Relaxed structures from a DFT study of a Si vacancy near the interface of SiO2 on Si0.75Ge0.25(110) strained to Si

They can include metastable forms and reference structures, such as a clean host or a free molecule. Learned potentials proposed many of the starting structures, and made any amorphous part.

A periodic cell (Ge24H6O73Si127, charge +1, net moment 1 μB), relaxed in r2SCAN:
230
Lattice="10.8886 0 0 0 11.5491 0 -0.1192 0.8476 31.2664" pbc="T T T"
Si 1.497 0.318 0.613
Si 7.931 2.155 0.644
Si 1.504 4.074 0.555
Si 1.467 7.893 0.638
Si 2.855 6.02 0.681
Si 7.961 6.075 0.663
Si 2.727 9.876 0.695
Si 6.63 0.209 0.849
Si 2.902 2.193 0.787
Si 6.681 4.128 0.846
Si 6.713 8.038 0.846
Si 8.081 9.937 0.804
Si 0.002 0.299 2.497
Si 9.494 2.198 2.459
Si 0.014 4.116 2.455
Si 9.498 6.024 2.475
Ge 0.018 7.95 2.559
Si 9.54 9.922 2.622
Si 4.024 6.046 2.714
Si 3.985 9.904 2.686
Si 5.351 0.24 2.781
Si 4.054 2.175 2.793
Ge 5.398 4.121 2.814
Ge 5.39 7.996 2.791
Si 1.236 0.272 4.531
Si 8.157 2.194 4.461
Si 1.288 4.159 4.477
Si 8.198 6.045 4.493
Si 6.788 0.287 4.612
Ge 2.611 2.197 4.639
Si 2.664 6.048 4.603
Si 1.298 7.946 4.598
Ge 2.64 9.903 4.624
Ge 8.185 9.901 4.601
Si 6.855 4.131 4.657
Si 6.821 7.948 4.664
Si 10.848 0.249 6.497
Si 5.454 0.26 6.548
Ge 9.466 2.175 6.47
Si 5.462 4.147 6.549
Ge -0.019 4.152 6.473
Si 4.077 6.048 6.503
Si 9.502 6.094 6.455
Si -0.022 7.985 6.539
Si 4.077 9.907 6.547
Ge 4.072 2.208 6.582
Si 5.426 7.977 6.556
Si 9.514 9.892 6.575
Si 1.337 4.111 8.449
Ge 8.121 6.073 8.401
Ge 1.33 0.273 8.464
Si 6.791 0.273 8.472
Si 2.701 2.221 8.524
Si 8.118 2.196 8.451
Si 6.776 4.113 8.477
Ge 2.714 6.055 8.474
Si 1.344 8.009 8.464
Si 6.748 8.015 8.5
Si 2.74 9.89 8.486
Si 8.143 9.904 8.487
Ge 5.432 0.284 10.441
Si 9.473 2.201 10.376
Si -0.03 4.09 10.352
Ge 5.428 4.138 10.446
Si 4.086 6.096 10.426
Ge 9.547 6.082 10.366
Si 0.022 8.035 10.413
Si 5.422 8.001 10.445
Si 4.046 9.891 10.449
Si 9.486 9.891 10.42
Si 10.829 11.824 10.43
Si 4.027 2.216 10.451
Si 8.159 2.241 12.333
Si 1.308 4.119 12.264
Ge 2.661 6.062 12.337
Si 1.351 11.846 12.323
Si 2.696 2.218 12.375
Si 6.785 4.139 12.405
Ge 8.15 6.08 12.355
Si 6.666 7.946 12.436
Si 1.324 8.046 12.381
Si 2.712 9.935 12.387
Ge 8.134 9.867 12.411
Si 6.82 11.864 12.398
Si 4.112 2.165 14.269
Ge 9.571 2.332 14.265
Si 5.431 4.082 14.325
Si 0.114 4.258 14.265
Si 9.566 6.132 14.265
Si 4.056 9.943 14.342
Si 5.477 11.829 14.311
Ge 0.038 11.869 14.314
Si 5.228 7.906 14.372
Si 0.039 8.022 14.353
Si 9.538 9.923 14.364
Ge 3.789 5.847 14.502
Si 1.871 4.505 15.877
Si 2.869 2.362 16.225
Ge 8.111 6.123 16.157
Si 6.706 8.098 16.212
Si 8.1 9.997 16.211
Si 1.417 0.488 16.259
Ge 8.271 2.316 16.305
Si 6.757 4.184 16.255
Si 2.705 10.069 16.275
Si 6.811 11.934 16.25
Ge 1.416 8.057 16.353
Si 4.925 8.158 17.71
Si 0.503 4.487 17.814
Si 9.99 2.502 18.022
Si 9.63 6.077 17.957
Si 9.466 10.073 18.097
Si 4.175 2.346 18.225
Si 10.753 8.101 18.193
Si 0.069 11.903 18.171
Si 5.491 11.918 18.2
Si 3.934 10.185 18.293
Si 5.665 4.176 18.35
Si 4.799 6.279 19.084
O 1.283 4.568 19.277
O 8.788 5.595 19.298
H 3.236 2.292 19.385
O 9.259 2.941 19.428
O 6.796 3.835 19.501
O 8.608 10.17 19.493
O 6.403 11.652 19.538
O 0.894 11.658 19.576
O 3.332 6.134 19.734
O 3.127 10.322 19.718
Si 8.322 4.167 19.914
O 5.854 6.974 20.136
Si 2.033 5.45 20.413
Si 7.402 10.718 20.407
Si 0.293 7.989 20.496
Si 1.775 10.716 20.56
O 1.077 6.632 20.948
O 1.064 9.331 20.974
O 6.666 9.39 20.986
H 9.858 7.967 21.144
Si 6.029 7.964 21.413
O 8.477 4.242 21.483
O 7.99 11.695 21.541
O 2.484 4.525 21.645
O 1.983 11.512 21.933
O 4.584 8.263 22.077
O 4.955 4.009 22.516
O 6.907 7.144 22.497
O 3.096 2.134 22.601
Si 3.359 3.722 22.727
O 6.61 2.023 22.897
Si 7.665 0.807 22.982
Si 8.796 4.652 22.991
O 9.21 6.223 23.118
Si 2.092 1.001 23.171
Si 6.097 3.419 23.53
O 10.011 3.756 23.533
O 0.705 1.686 23.645
Si 8.08 7.283 23.613
O 9.027 1.298 23.668
Si 4.397 8.37 23.685
O 8.346 8.889 23.729
O 7.387 4.371 23.762
O 6.968 11.201 23.844
O 3.121 9.27 24.034
Si 10.199 2.28 24.179
O 2.963 4.105 24.258
O 4.118 6.875 24.256
O 5.752 8.991 24.332
Si 7.174 9.752 24.489
O 2.696 11.786 24.467
O 0.749 10.161 24.917
O 5.358 3.257 24.973
Si 2.356 10.299 25.028
H 0.291 9.33 25.063
O 7.801 6.843 25.154
Si 3.932 3.799 25.538
O 10.068 2.465 25.79
Si 3.625 6.68 25.792
O 2.018 6.894 25.899
O 7.564 9.973 26.038
O 10.302 7.146 26.129
O 4.067 5.215 26.322
Si 8.835 6.457 26.344
O 9.091 4.86 26.355
O 3.291 2.676 26.49
O 2.87 10.048 26.548
H 6.592 0.737 26.561
O 4.358 7.848 26.62
Si 9.46 3.402 26.964
Si 0.807 7.021 26.956
Si 6.735 10.925 27.076
Si 4.052 9.269 27.336
O 5.3 10.26 27.299
O 8.119 2.789 27.641
O 8.2 7.035 27.703
O 1.396 1.311 27.77
Si 2.671 2.288 27.921
O 1.011 8.326 27.872
O 0.824 5.776 27.956
O 10.496 3.541 28.202
O 7.482 10.935 28.508
O 9.884 12.054 28.556
O 2.194 3.645 28.676
O 9.687 9.455 28.711
O 3.752 1.494 28.832
Si 0.791 4.437 28.832
O 3.814 8.849 28.886
Si 7.456 3.353 29.008
O 7.394 4.952 28.951
Si 7.443 6.55 29.035
Si 0.563 12.14 28.95
O 5.931 2.853 29.093
O 5.935 7.15 29.098
Si 0.362 9.198 29.052
O 1.125 10.627 29.127
Si 8.953 10.844 29.115
Si 4.798 2.069 29.92
Si 4.765 7.971 29.87
O 8.316 2.904 30.321
O 8.329 6.98 30.333
O 0.698 1.355 30.377
O 0.546 4.801 30.389
O 0.485 8.514 30.51
O 3.805 6.944 30.68
O 8.907 10.92 30.726
O 5.511 0.906 30.789
H 3.56 10.748 30.829
O 3.988 3.053 30.917
O 5.506 8.998 30.874
H 5.59 5.025 30.995

A periodic cell (Ge24H6O73Si127, charge +2), relaxed in r2SCAN:
230
Lattice="10.8886 0 0 0 11.5491 0 -0.1192 0.8476 31.2664" pbc="T T T"
Si 1.501 4.072 0.545
Si 1.497 0.318 0.602
Si 7.933 2.152 0.635
Si 1.466 7.892 0.627
Si 2.857 6.016 0.673
Si 7.961 6.074 0.655
Si 2.729 9.873 0.684
Si 6.626 0.21 0.843
Si 2.905 2.191 0.778
Si 6.681 4.128 0.838
Si 6.71 8.041 0.838
Si 8.082 9.938 0.794
Si 0.016 4.113 2.448
Si 0.005 0.297 2.489
Si 9.492 2.199 2.452
Si 9.497 6.026 2.47
Ge 0.019 7.948 2.551
Si 9.538 9.924 2.616
Si 4.023 6.049 2.709
Si 3.981 9.906 2.679
Si 5.351 0.236 2.779
Si 4.052 2.178 2.789
Ge 5.402 4.118 2.807
Ge 5.393 7.993 2.787
Si 1.233 0.275 4.525
Si 8.158 2.192 4.454
Si 1.285 4.163 4.47
Si 8.2 6.044 4.487
Si 6.785 0.291 4.611
Ge 2.612 2.194 4.636
Si 2.666 6.047 4.597
Si 1.295 7.949 4.591
Ge 2.642 9.9 4.621
Ge 8.187 9.9 4.595
Si 6.852 4.135 4.655
Si 6.819 7.952 4.663
Si 10.85 0.247 6.493
Si 5.454 0.26 6.546
Ge 9.463 2.18 6.465
Ge -0.016 4.149 6.469
Si 5.46 4.146 6.546
Si 4.074 6.054 6.5
Si 9.5 6.098 6.45
Si -0.019 7.983 6.534
Si 4.074 9.912 6.546
Ge 4.068 2.213 6.581
Si 5.426 7.976 6.555
Si 9.511 9.896 6.574
Si 8.12 2.196 8.448
Si 1.335 4.117 8.449
Ge 8.123 6.072 8.397
Ge 1.325 0.279 8.463
Si 6.787 0.279 8.472
Si 2.702 2.219 8.525
Si 6.773 4.119 8.475
Ge 2.716 6.055 8.474
Si 1.34 8.015 8.464
Si 6.745 8.021 8.501
Si 2.739 9.892 8.486
Si 8.142 9.905 8.485
Ge 5.435 0.282 10.444
Si 9.47 2.209 10.377
Si -0.029 4.092 10.352
Ge 5.429 4.136 10.447
Si 4.085 6.102 10.428
Ge 9.543 6.088 10.365
Si 0.018 8.038 10.41
Si 5.421 8.003 10.445
Si 9.477 9.9 10.425
Si 10.827 11.826 10.432
Si 4.026 2.221 10.454
Si 4.041 9.898 10.451
Si 8.16 2.244 12.336
Si 1.306 4.124 12.264
Ge 2.663 6.063 12.34
Si 1.347 11.851 12.326
Si 2.696 2.218 12.378
Si 6.78 4.149 12.41
Ge 8.146 6.085 12.351
Si 6.659 7.954 12.441
Si 1.318 8.051 12.378
Si 2.709 9.936 12.39
Ge 8.131 9.868 12.418
Si 6.815 11.877 12.408
Si 4.106 2.176 14.276
Ge 9.567 2.342 14.275
Si 5.43 4.086 14.331
Si 0.115 4.264 14.264
Si 9.556 6.138 14.264
Si 0.037 8.022 14.349
Si 4.05 9.949 14.346
Si 5.474 11.832 14.321
Ge 0.041 11.873 14.319
Si 5.228 7.912 14.377
Si 9.534 9.935 14.374
Ge 3.782 5.86 14.51
Si 1.865 4.516 15.881
Si 2.869 2.364 16.236
Ge 8.106 6.124 16.158
Si 6.699 8.102 16.221
Si 8.096 9.998 16.219
Si 1.415 0.491 16.264
Ge 8.265 2.321 16.31
Si 6.748 4.191 16.263
Ge 1.405 8.054 16.347
Si 2.703 10.061 16.279
Si 6.806 11.94 16.258
Si 4.92 8.156 17.721
Si 0.498 4.492 17.821
Si 9.987 2.506 18.024
Si 9.623 6.082 17.961
Si 9.465 10.077 18.104
Si 4.171 2.348 18.238
Si 10.753 8.099 18.194
Si 0.069 11.906 18.178
Si 5.489 11.919 18.209
Si 3.93 10.185 18.302
Si 5.661 4.177 18.363
Si 4.792 6.278 19.097
O 1.28 4.572 19.278
O 8.779 5.597 19.295
H 3.226 2.289 19.392
O 9.26 2.946 19.428
O 6.796 3.833 19.505
O 8.611 10.167 19.498
O 6.41 11.652 19.535
O 0.893 11.665 19.578
O 3.325 6.136 19.74
O 3.118 10.319 19.72
Si 8.321 4.17 19.922
O 5.851 6.987 20.131
Si 2.027 5.451 20.423
Si 7.405 10.719 20.414
Si 0.285 7.99 20.504
Si 1.769 10.72 20.569
O 1.067 6.633 20.95
O 1.052 9.335 20.973
O 6.663 9.395 20.985
H 9.844 7.967 21.137
Si 6.026 7.97 21.418
O 8.485 4.248 21.486
O 7.994 11.7 21.541
O 2.479 4.522 21.648
O 1.983 11.513 21.937
O 4.579 8.267 22.076
O 4.954 4.013 22.513
O 6.906 7.146 22.494
O 3.1 2.134 22.599
Si 3.36 3.722 22.73
O 6.614 2.03 22.89
Si 7.667 0.813 22.983
Si 8.799 4.658 22.997
O 9.21 6.23 23.118
Si 2.095 1.005 23.175
Si 6.098 3.424 23.527
O 10.013 3.762 23.538
O 0.708 1.692 23.643
Si 8.077 7.287 23.614
O 9.03 1.303 23.667
Si 4.392 8.374 23.685
O 8.342 8.894 23.729
O 7.387 4.378 23.76
O 6.967 11.207 23.842
O 3.113 9.271 24.032
Si 10.202 2.283 24.178
O 2.965 4.105 24.26
O 4.118 6.878 24.255
O 5.747 8.998 24.328
Si 7.17 9.758 24.489
O 2.697 11.79 24.47
O 0.746 10.169 24.917
O 5.36 3.258 24.97
Si 2.352 10.302 25.028
H 0.285 9.338 25.054
O 7.798 6.845 25.154
Si 3.936 3.801 25.537
O 10.072 2.464 25.79
Si 3.628 6.68 25.791
O 2.02 6.892 25.898
O 7.556 9.978 26.039
O 10.302 7.144 26.125
O 4.072 5.217 26.322
Si 8.835 6.456 26.34
O 9.089 4.859 26.353
O 3.297 2.678 26.491
O 2.866 10.048 26.548
H 6.578 0.741 26.563
O 4.358 7.849 26.62
Si 9.461 3.402 26.959
Si 0.807 7.02 26.951
Si 6.726 10.929 27.076
Si 4.048 9.269 27.334
O 5.295 10.261 27.313
O 8.119 2.79 27.638
O 8.202 7.033 27.701
O 1.397 1.309 27.766
Si 2.671 2.288 27.917
O 1.009 8.326 27.869
O 0.825 5.778 27.957
O 10.494 3.54 28.202
O 7.478 10.942 28.508
O 9.883 12.055 28.551
O 2.192 3.642 28.68
O 9.683 9.455 28.713
O 3.748 1.493 28.835
Si 0.789 4.436 28.826
O 3.806 8.844 28.886
Si 0.562 12.139 28.942
Si 7.459 3.353 29.003
O 7.396 4.952 28.964
Si 7.444 6.55 29.029
Si 0.359 9.197 29.045
O 5.935 2.85 29.096
O 5.937 7.149 29.098
O 1.122 10.626 29.131
Si 8.95 10.847 29.107
Si 4.799 2.067 29.915
Si 4.762 7.968 29.862
O 8.319 2.901 30.319
O 8.328 6.987 30.331
O 0.695 1.353 30.372
O 0.543 4.798 30.387
O 0.484 8.509 30.506
O 3.807 6.939 30.679
O 8.907 10.928 30.722
O 5.505 0.903 30.791
H 3.567 10.749 30.823
O 3.995 3.054 30.919
O 5.499 8.994 30.874
H 5.583 5.021 30.993

A periodic cell (Ge24H6O73Si127, charge +1, net moment 1 μB), relaxed in r2SCAN:
230
Lattice="10.8886 0 0 0 11.5491 0 -0.1192 0.8476 31.2664" pbc="T T T"
Si 1.494 0.316 0.62
Si 7.926 2.151 0.648
Si 1.513 4.09 0.555
Si 7.961 6.074 0.627
Si 2.86 6.035 0.681
Si 1.458 7.896 0.65
Si 2.723 9.873 0.711
Si 2.896 2.193 0.786
Si 6.678 4.128 0.838
Si 6.709 8.032 0.835
Si 8.07 9.935 0.798
Si 6.618 0.207 0.853
Si -0.003 0.282 2.505
Si 9.489 2.184 2.466
Si 0.013 4.102 2.464
Si 9.488 6.007 2.468
Ge 0.008 7.932 2.573
Si 9.53 9.905 2.622
Si 4.024 6.035 2.719
Si 3.983 9.887 2.702
Si 5.342 0.228 2.791
Si 4.045 2.166 2.799
Ge 5.399 4.109 2.814
Ge 5.395 7.979 2.794
Si 1.232 0.243 4.542
Si 8.152 2.167 4.472
Si 1.279 4.133 4.502
Si 8.196 6.016 4.503
Si 6.778 0.261 4.627
Si 2.661 6.021 4.613
Si 1.289 7.916 4.618
Ge 2.637 9.871 4.644
Ge 8.178 9.875 4.609
Ge 2.607 2.171 4.655
Si 6.848 4.104 4.666
Si 6.817 7.919 4.677
Si 10.845 0.206 6.512
Ge 9.461 2.133 6.482
Ge -0.023 4.111 6.516
Si 4.068 6.007 6.522
Si 9.493 6.05 6.476
Si 5.449 0.219 6.573
Ge 4.065 2.17 6.606
Si 5.458 4.107 6.564
Si 5.424 7.933 6.58
Si 10.855 7.942 6.566
Si 4.07 9.861 6.574
Si 9.504 9.852 6.59
Ge 8.12 6.014 8.436
Si 8.121 2.142 8.468
Si 1.326 4.057 8.512
Si 6.77 4.056 8.495
Ge 2.704 6.003 8.501
Si 1.322 7.949 8.502
Si 6.743 7.957 8.533
Si 2.727 9.823 8.515
Si 8.139 9.85 8.514
Ge 1.333 11.768 8.478
Si 6.783 11.767 8.506
Si 2.696 2.169 8.555
Si 9.479 2.133 10.393
Ge 9.543 6.005 10.411
Si 9.495 9.843 10.441
Si 10.845 11.76 10.448
Si 4.009 2.142 10.491
Si -0.016 4.029 10.454
Ge 5.409 4.067 10.462
Si 4.072 6.026 10.457
Si 5.426 7.924 10.495
Si 0.008 7.967 10.471
Si 4.028 9.799 10.482
Ge 5.399 11.748 10.467
Si 8.099 2.112 12.302
Si 2.674 2.129 12.422
Si 1.32 4.045 12.408
Si 6.763 4.032 12.416
Ge 2.684 6.002 12.414
Ge 8.133 5.976 12.398
Si 1.31 7.95 12.45
Si 2.715 9.827 12.441
Ge 8.157 9.821 12.436
Si 1.355 11.739 12.356
Si 6.748 11.759 12.441
Si 6.738 7.904 12.454
Ge 9.505 2.123 14.196
Si 5.383 4.035 14.332
Si 9.551 5.984 14.309
Ge 0.04 11.707 14.338
Si 4.006 2.144 14.363
Si -0.001 4.05 14.357
Si 0.016 7.868 14.437
Si 5.411 7.935 14.424
Si 4.048 9.837 14.416
Si 9.531 9.782 14.407
Si 5.384 11.788 14.374
Ge 4.019 5.99 14.457
Ge 8.227 2.15 16.235
Si 6.74 4.012 16.223
Ge 8.04 5.995 16.154
Si 2.73 2.083 16.34
Si 8.124 9.917 16.282
Si 1.431 11.66 16.295
Si 6.749 11.799 16.288
Si 6.712 8.046 16.409
Si 2.742 9.711 16.399
Si 0.976 3.69 16.485
Ge 1.347 7.707 16.486
Si 2.002 5.544 17.572
Si 10.072 2.517 17.748
Si 9.181 6.526 18.094
Si 9.436 10.153 18.198
Si 5.43 11.753 18.246
Si 0.089 11.923 18.191
Si 4.136 2.157 18.267
Si 5.634 3.982 18.267
Si 10.726 8.19 18.319
Si 4.223 5.867 18.436
Si 5.314 7.94 18.37
Si 3.971 9.924 18.414
O 9.458 3.292 19.055
O 1.391 5.336 19.141
O 6.842 3.876 19.408
O 8.722 5.771 19.434
H 3.262 2.202 19.477
O 8.56 10.199 19.585
O 6.412 11.739 19.565
O 0.979 11.843 19.574
Si 8.37 4.21 19.81
O 6.161 7.716 19.79
O 3.023 10.188 19.753
O 3.719 6.012 20.023
Si 2.208 5.721 20.526
Si 7.434 10.906 20.498
Si 0.322 8.083 20.623
Si 1.743 10.804 20.564
O 0.777 9.586 20.987
O 1.446 7.014 21.122
H 9.932 7.826 21.293
Si 6.119 8.22 21.331
O 6.693 9.735 21.322
O 8.626 4.062 21.369
O 8.082 11.972 21.517
O 2.308 4.582 21.665
O 2.04 11.554 21.94
O 4.632 8.288 21.98
O 6.974 7.226 22.295
O 4.852 4.061 22.47
O 3.015 2.211 22.601
Si 3.257 3.797 22.716
O 6.504 2.046 22.921
Si 8.794 4.623 22.871
O 9.195 6.199 22.947
Si 7.643 0.906 23.003
Si 2.06 1.046 23.176
Si 6.017 3.485 23.465
Si 8.099 7.282 23.481
O 0.637 1.679 23.622
O 9.983 3.8 23.562
O 7.332 4.426 23.559
Si 4.437 8.399 23.592
O 8.407 8.878 23.665
O 8.934 1.412 23.797
O 7.01 11.202 23.766
O 3.208 9.359 23.964
Si 10.184 2.331 24.217
O 4.094 6.923 24.185
O 5.819 8.96 24.237
O 2.899 4.169 24.259
Si 7.226 9.75 24.404
O 2.671 11.847 24.477
O 0.788 10.13 24.827
O 5.331 3.384 24.939
H 0.361 9.277 24.923
O 7.838 6.814 25.026
Si 2.386 10.326 24.977
Si 3.894 3.873 25.523
Si 3.608 6.75 25.729
O 10.142 2.518 25.829
O 2.003 6.995 25.841
O 7.589 9.97 25.963
O 10.288 7.152 26.113
O 9.065 4.869 26.342
O 4.019 5.292 26.297
Si 8.813 6.465 26.28
H 6.659 0.748 26.479
O 3.289 2.734 26.484
O 2.872 10.066 26.506
O 4.379 7.896 26.552
Si 0.805 7.05 26.924
Si 9.471 3.437 26.982
Si 6.77 10.934 26.998
O 5.315 10.306 27.215
Si 4.074 9.307 27.285
O 8.137 2.794 27.648
O 8.132 7.043 27.624
O 1.402 1.333 27.772
Si 2.677 2.313 27.914
O 0.885 5.779 27.89
O 1 8.331 27.874
O 10.486 3.601 28.233
O 7.496 10.937 28.441
O 9.892 12.063 28.551
O 2.199 3.656 28.691
O 9.687 9.463 28.714
O 3.766 1.512 28.81
Si 0.813 4.479 28.824
O 3.848 8.885 28.837
O 7.404 4.959 28.938
Si 0.57 12.149 28.947
Si 7.467 3.361 29.011
Si 7.428 6.559 28.99
O 5.941 2.862 29.102
O 5.916 7.144 29.076
Si 0.362 9.208 29.053
O 1.131 10.635 29.118
Si 8.948 10.855 29.094
Si 4.76 7.989 29.842
Si 4.802 2.072 29.915
O 8.32 2.911 30.328
O 8.315 6.999 30.29
O 0.698 1.351 30.381
O 0.574 4.872 30.376
O 0.485 8.529 30.515
O 3.778 6.983 30.654
O 8.868 10.938 30.704
O 5.508 0.904 30.785
H 3.557 10.736 30.845
O 3.985 3.043 30.919
O 5.509 9 30.857
H 5.576 5.016 30.994

A periodic cell (Ge24H6O73Si127, charge -2), relaxed in r2SCAN:
230
Lattice="10.8886 0 0 0 11.5491 0 -0.1192 0.8476 31.2664" pbc="T T T"
Si 1.502 4.097 0.544
Si 1.5 0.339 0.62
Si 7.941 2.176 0.654
Si 2.858 6.042 0.69
Si 7.972 6.096 0.657
Si 1.469 7.914 0.651
Si 2.733 9.898 0.706
Si 2.905 2.218 0.786
Si 6.719 8.059 0.84
Si 8.086 9.958 0.812
Si 6.636 0.233 0.866
Si 6.69 4.151 0.854
Si 0.013 0.33 2.503
Si 9.503 2.228 2.467
Si 0.027 4.145 2.458
Si 9.507 6.051 2.473
Ge 0.029 7.978 2.575
Si 9.549 9.951 2.625
Si 4.025 6.072 2.723
Si 3.993 9.932 2.696
Si 5.357 0.272 2.794
Si 4.054 2.206 2.796
Ge 5.407 4.151 2.822
Ge 5.398 8.021 2.783
Si 1.247 0.307 4.541
Si 8.171 2.23 4.478
Si 1.296 4.193 4.492
Si 8.214 6.079 4.498
Si 6.798 0.323 4.626
Si 2.678 6.081 4.624
Si 1.309 7.979 4.62
Ge 2.654 9.938 4.639
Ge 8.197 9.936 4.607
Ge 2.626 2.233 4.655
Si 6.866 4.167 4.667
Si 6.832 7.98 4.655
Si 10.862 0.291 6.508
Ge 9.475 2.216 6.493
Ge -0.005 4.194 6.497
Si 4.089 6.087 6.532
Si 9.51 6.132 6.469
Si 5.446 8.015 6.55
Si 5.475 0.3 6.57
Ge 4.094 2.253 6.599
Si 5.485 4.192 6.567
Si -0.01 8.023 6.563
Si 4.095 9.944 6.562
Si 9.525 9.933 6.584
Ge 8.143 6.115 8.426
Ge 1.36 0.325 8.464
Si 6.807 0.315 8.503
Si 8.136 2.244 8.485
Si 2.721 2.275 8.537
Si 1.353 4.162 8.48
Si 6.786 4.16 8.506
Ge 2.735 6.105 8.518
Si 1.355 8.05 8.495
Si 6.762 8.056 8.491
Si 2.754 9.932 8.5
Si 8.165 9.946 8.502
Si -0.016 0.333 10.431
Si 9.508 2.252 10.407
Si 0.01 4.146 10.403
Ge 9.57 6.124 10.399
Si 5.438 8.049 10.423
Si 9.543 9.955 10.415
Ge 5.431 0.33 10.465
Si 4.034 2.266 10.472
Ge 5.426 4.199 10.471
Si 4.078 6.152 10.499
Si 0.053 8.074 10.463
Si 4.049 9.928 10.468
Si 8.154 2.3 12.342
Si 1.343 4.18 12.338
Si 6.747 8.07 12.35
Si 1.364 11.876 12.347
Si 6.819 0.367 12.418
Si 2.701 2.26 12.399
Si 6.794 4.19 12.421
Ge 8.153 6.143 12.371
Si 2.722 9.959 12.417
Ge 8.189 9.965 12.379
Ge 2.737 6.111 12.491
Si 1.338 8.061 12.454
Si 4.11 2.232 14.297
Ge 9.553 2.364 14.273
Si 5.446 4.15 14.342
Si 0.097 4.288 14.318
Si 9.57 6.166 14.282
Si 5.385 7.987 14.26
Ge -0.01 11.897 14.308
Si 5.437 11.864 14.328
Si 0.051 8.05 14.443
Si 4.059 9.941 14.376
Si 9.528 9.919 14.371
Ge 3.967 6.031 14.681
Si 1.8 4.647 15.962
Si 1.397 0.526 16.22
Si 2.784 2.454 16.204
Ge 8.097 6.134 16.157
Si 6.635 8.048 16.228
Si 8.049 9.94 16.21
Ge 8.253 2.274 16.322
Si 6.781 4.16 16.267
Si 2.582 10.073 16.256
Si 6.786 11.896 16.267
Ge 1.521 7.867 16.424
Si 4.526 7.844 17.337
Si 0.424 4.432 17.849
Si 9.585 6.039 17.985
Si 9.954 2.452 18.063
Si 9.442 10.037 18.077
Si 0.046 11.869 18.134
Si 4.134 2.287 18.166
Si 10.71 8.078 18.18
Si 3.875 9.995 18.192
Si 5.38 11.791 18.166
Si 5.62 4.132 18.331
Si 4.789 6.272 19.008
H 3.206 2.276 19.342
O 1.244 4.538 19.311
O 8.697 5.527 19.303
O 9.173 2.85 19.47
O 6.713 3.752 19.528
O 8.568 10.21 19.471
O 0.895 11.618 19.541
O 6.282 11.596 19.549
O 3.093 10.188 19.675
O 3.371 6.055 19.789
Si 8.24 4.096 19.901
O 5.855 6.912 20.107
Si 2.026 5.435 20.402
Si 7.339 10.698 20.365
Si 0.268 7.967 20.458
Si 1.769 10.652 20.497
O 1.093 6.637 20.946
O 0.997 9.324 21.01
O 6.677 9.351 21.003
H 9.858 7.913 21.168
Si 6.029 7.91 21.346
O 8.398 4.191 21.486
O 7.916 11.682 21.522
O 2.425 4.511 21.68
O 1.994 11.473 21.886
O 4.595 8.215 22.056
O 4.923 3.995 22.544
O 6.897 7.112 22.48
O 3.072 2.117 22.621
Si 3.321 3.712 22.725
O 6.56 1.99 22.934
Si 7.62 0.776 22.959
Si 8.764 4.609 22.966
Si 2.071 0.956 23.118
O 9.199 6.173 23.119
Si 6.072 3.403 23.539
O 9.988 3.714 23.506
O 0.666 1.611 23.619
Si 8.071 7.249 23.578
Si 4.422 8.325 23.649
O 8.987 1.26 23.662
O 8.36 8.856 23.712
O 7.375 4.334 23.785
O 6.952 11.165 23.847
O 3.155 9.239 24.01
Si 10.171 2.24 24.146
H 0.343 9.613 24.227
O 2.937 4.084 24.272
O 4.128 6.843 24.257
O 5.763 8.941 24.334
O 2.651 11.736 24.433
Si 7.181 9.71 24.465
O 5.345 3.255 24.996
O 0.781 9.903 25.03
Si 2.365 10.242 24.999
O 7.786 6.828 25.133
Si 3.913 3.791 25.539
O 10.052 2.443 25.767
Si 3.614 6.669 25.782
O 2.011 6.901 25.878
O 7.576 9.936 26.019
O 10.282 7.116 26.124
O 9.063 4.841 26.343
O 4.037 5.205 26.334
Si 8.815 6.441 26.321
O 3.288 2.663 26.5
O 2.88 10.053 26.53
H 6.608 12.258 26.52
O 4.345 7.832 26.623
Si 9.457 3.389 26.942
Si 0.794 7.037 26.925
Si 6.749 10.899 27.042
Si 4.053 9.263 27.319
O 5.311 10.243 27.276
O 8.127 2.776 27.647
O 8.178 7.024 27.682
O 1.396 1.308 27.776
Si 2.669 2.286 27.93
O 0.84 5.778 27.923
O 1.005 8.315 27.88
O 10.504 3.546 28.174
O 7.487 10.93 28.479
O 9.886 12.051 28.549
O 2.191 3.646 28.677
O 9.684 9.453 28.719
O 3.75 1.497 28.846
Si 0.791 4.451 28.812
O 7.388 4.95 28.94
O 3.82 8.864 28.876
Si 7.46 3.352 29.008
Si 7.435 6.549 29.023
Si 0.562 12.137 28.955
O 5.934 2.849 29.086
O 5.927 7.149 29.089
Si 0.361 9.194 29.053
O 1.124 10.625 29.119
Si 8.949 10.845 29.108
Si 4.801 2.079 29.929
Si 4.77 7.988 29.865
O 8.319 2.916 30.323
O 8.325 6.985 30.315
O 0.694 1.354 30.377
O 0.547 4.822 30.368
O 0.486 8.528 30.518
O 3.809 6.973 30.683
O 8.89 10.942 30.714
O 5.518 0.924 30.8
O 5.53 9.021 30.845
H 3.553 10.767 30.828
O 3.993 3.076 30.91
H 5.608 5.044 30.993
